Calculated properties

With ωB97M-V/SMD//B3LYP-D4, we obtain for InF2(H2O)–OIn(OH)2(H2O) + H2O (aqueous In–O cleavage, In2O3 cluster model) (microsolvated by 3 additional waters, hydrolysis in pure water) (remark: this method missed its lab check; includes the metal's uptake of water; the metal may hold too few waters; forms with a further bridge, which can be much lower, were left out) a Gibbs free energy of the reactant complex relative to the separated reactants at 25 °C of -75.3 kJ/mol, a free energy change from the separate reactants to the In-O bond-breaking transition state at 25 °C of -30.1 kJ/mol and a ΔG_PC relative to isolated reactants (T = 25 °C) of -45.4 kJ/mol.

With DFT (r2SCAN), we obtain for an O atom (bonded to 2 In and 1 Ga at 1.85 to 2.25 Å) in amorphous In-Ga oxide (In:Ga = 3:1) (defect-free, quenched sample 8) (remark: such values missed their lab check; a learned potential made the glass) a ¹⁷O quadrupole coupling constant (C_Q) of -3.02 MHz and a quadrupole asymmetry parameter η of 0.73.

With RPBE on rescaled rev-vdW-DF2 geometries, we obtain for F diffusion into the Si-terminated Mo3Si(110) surface (7 F adatoms per cell (10.3 per nm²), the least tightly bound one going from its lowest-energy absorbed state up to 2.15 Å deep to the lowest-energy one 2.15–4.3 Å deep, the rest staying on the surface) (remark: not checked against measurements) an overall electronic energy barrier (w/o ZPVE) of 0.00 eV.

With r2SCAN+rVV10, we obtain for the band of the wag of NH2 bonded to Hf and Si (mixed with the skeletal bend at Si bonded to four N; the lower in wavenumber of 2 such; one mode per cell) at the reacting site before the step N-H* + N-Hf(NH2)3* → (N)2Hf(NH2)2* + NH3 (earlier: HfCl4 binds at N-H and loses Cl as HCl, then NH3 replaces the grafted group's Cl with NH2, releasing HCl (three times)) on β-Si3N4(0001) covered with NH2 (6.0 nm⁻²) and NH (6.0 nm⁻²) (computational cell 1.5 nm² in area) (remark: less sure, as it couples to atoms that were held) a share of the assigned vibration in the band of 37 %.

Calculations on the exchange reaction Hf(C2H5)2F2(g) + Zn(C2H5)2(g) → Hf(C2H5)3F(g) + Zn(C2H5)F(g) with PW6B95-D3(BJ)//ωB97X-D3(BJ) (remark: not checked against measurements) yield a heat of reaction ΔH at 298 K of 118.1 kJ/mol.

With ωB97M-V/SMD//B3LYP-D4, we obtain for the first transition state in the aqueous cleavage of the Sn-O bond of Sn(OH)2F-OSn(OH)3 (a cluster model of SnO2) by HF2⁻ (3 further explicit waters, etchant at 1 mol/L, a path on which the metal first binds the new group; at this point: Sn-F forms and H transfer) a WBI of the Sn–O bond to the leaving group of 0.41, a central Sn atomic charge (IAO) of 2.01 e, a leaving O atom charge (IAO) of -0.86 e and a Wiberg index of the developing Sn···F bond of 0.04.

With DFT (r2SCAN), we obtain for F in an interstitial position in bixbyite indium(III) oxide (space group Ia-3, #206) (remark: the guest may have taken a host atom's site) a net atomic charge of F from Bader analysis, defect charge state +1 of -0.81 e.

Calculations on a Ga atom (bonded to 4 O; 3.62 Å from the defect) at an O vacancy holding one H (charge +1; as H on metal; the missing O was bonded to 1 In and 2 Ga; nearest metals Ga at 1.6 Å, In at 2.2 Å, Ga at 2.8 Å, In at 3.4 Å and Ga at 3.6 Å) in amorphous In-Ga oxide (In:Ga = 1:1) with DFT (r2SCAN) (remark: not checked against measurements; a learned potential made the glass; includes a lasting rearrangement of the glass; without the cell's charged background, about 0.2 eV higher per unit of positive charge; with the core hole its sign may differ) yield an initial-state Ga 1s core-level binding energy shift relative to the Ga average in the defect-free film of 0.21 eV and a Ga 1s binding energy shift in the initial-state approximation, relative to the same atom without the defect of 0.22 eV.

Calculations on SiCl2F* dissociation to SiCl2* + F* on the Ti5Si3(0001) surface exposing both Si and Ti with RPBE//rev-vdW-DF2 (remark: not checked against measurements; the program warned about an electronic state) yield a Δ_rE for separately adsorbed species of -0.92 eV.

Calculations on an ordered alloy with Nb on 1 of 16 Ru sites in Ru (space group P63/mmc) (neutral Ru15Nb cell of symmetry P-6m2, in tension along [0001], other stresses relaxed) with DFT (r2SCAN) yield a dilatation at 1% applied strain in tension of 0.5 %, a dilatation at 2.5% applied strain in tension of 1.4 %, a dilatation at 5% applied strain in tension of 2.9 %, a dilatation at 7.5% applied strain in tension of 4.4 %, a dilatation at 8.8% applied strain in tension of 5.2 % and a dilatation at 10% applied strain in tension of 6.0 %.

With TASK on r2SCAN geometries, we obtain for F-43m GaSb containing 5.5×10²⁰ cm⁻³ of Ge_Sb defects (3.12% of Sb sites) (without spin-orbit coupling, r2SCAN+rVV10 cell size and shape kept as before doping, periodically spaced neutral dopants) (remark: the same calculation in HSE06 missed its lab check) a BM shift (undoped host, RBA, same hole density p) of 0.504 eV, an optical effective mass of the undoped host at the same hole concentration in the rigid-band approximation of 0.306 mₑ and an unscreened plasma energy of the undoped host in the rigid-band approximation at the same hole concentration of 1.57 eV.

Calculations on the reaction Si-O + H2S → Si-SH + H-O of one molecule with one Si-O bond in Si27C18O45H54 model of porous organosilicate glass (SiCOH) with two methyls for every three silicon atoms (in the product state after cleavage of one typical Si–O bond (length 1.61 Å, Si–O–Si angle 149°, Si center bound to 4 O, departing O to 2 Si)) with r2SCAN+rVV10 (remark: the glass is a bond-switching model) yield a q_Bader(attacked Si) of 3.13 e, a Bader effective charge of the departing O atom of -1.50 e, a Bader charge of the molecule-derived S of -0.63 e and a Bader charge of the transferred hydrogen of 0.64 e.